When the (11-20) surface of α-Zr in P63/mmc (8.1 Å film) is calculated with DFT (PBE), the density of states within about 0.2 eV of the Fermi level is 1.102 states/eV per atom. When a (112̄0)-oriented surface of Re-Ru compound ReRu in R3̄m (t_film = 8.1 Å) is calculated with DFT (PBEsol), the density of states within about 0.2 eV of the Fermi level is 1.017 states/eV per atom. We ran DFT (PBEsol) on a (001)-oriented surface of MoSi (molybdenum silicide) in P2₁3 (t_film = 4.8 Å) and found that its density of states within about 0.2 eV of the Fermi level is 0.684 states/eV per atom. We ran DFT (PBE) on a thin film exposing the (0001) face of Pb (with a thickness of about 15 Å) and found that its density of states within about 0.2 eV of the Fermi level is 0.699 states/eV per atom. We ran DFT (PBEsol) on the (110) surface of VMn in Pm-3m (10.2 Å film) (remark: doubtful) and found that its density of states within about 0.2 eV of the Fermi level is 0.937 states/eV per atom. We ran DFT (r2SCAN) on a (010)-oriented surface of WMoO₄ (tungsten molybdenum oxide) in Cmmm (t_film = 7.0 Å) and found that its density of states within about 0.2 eV of the Fermi level is 0.401 states/eV per atom. When the (10-10) surface of TaW2 in P-3m1 (7.9 Å film) is calculated with DFT (r2SCAN), the density of states within about 0.2 eV of the Fermi level is 0.912 states/eV per atom. We ran DFT (PBE) on the (001) surface of C54 TiSi2 in Fddd (6.3 Å film) and found that its density of states within about 0.2 eV of the Fermi level is 0.855 states/eV per atom.